Calculated properties

Pb5 Rh4 Sn3 (space group P-43m) (uniaxial [110] strain of +2.4%, laterally clamped) was studied in DFT (r2SCAN), where its energy relative to the unstrained structure equals 4.545 meV per atom and its uniaxial stress (+ tensile, − compressive) equals 2.554 GPa. Within optPBE-vdW, As2 In5 P2 Sb1 (space group Cm) (uniaxial [100] strain of +1.6%, laterally clamped) is found to have an energy relative to the unstrained structure of 2.083 meV per atom and a uniaxial stress (+ tensile, − compressive) of 1.385 GPa. Within HSE12s, B20 CoSi (space group P213) (-2.4% uniaxial strain along [110]) is found to have an energy relative to the unstrained structure of 6.115 meV per atom and a uniaxial stress (+ tensile, − compressive) of -8.578 GPa. zinc telluride (space group P6422) (under uniaxial strain of -0.8% in the [1-100] direction) was studied in DFT (PBEsol), where its energy relative to the unstrained structure equals 0.493 meV per atom and its uniaxial stress (+ tensile, − compressive) equals -0.549 GPa.